crystal	symmetry	case	theory	density of states N(E) averaged over approximately EF ± 0.2 eV [states/eV per atom]
YHfIr2(110) surface	P4/mmm	slab thickness = 6.8 Å	vdW-DF2	0.612